First-principles data

Crystal, Case, Functional, Remark, "C 1s binding energy (referenced to the vacuum level of the adsorbate-free surface, calibrated to one measured line) [eV]"
α-cristobalite SiO₂ (101) with silanol number αOH = 4.9 nm⁻² (single silanols), "C atom (in C6H17HfN2Se; bonded to 2 H, N and C; one of 2 alike) of the adsorbed product of the step O-Hf(NEtMe)3* + H2Se → O-Hf(NEtMe)2(SeH)* + HNEtMe (earlier: Hf(NEtMe)4 binds at O-H and loses NEtMe as HNEtMe), surface coverage 0.61 nm⁻²", r2SCAN ΔSCF on r2SCAN+rVV10 geometries, "its lab check passed, but had no case like this; the product may have lower forms", 290.55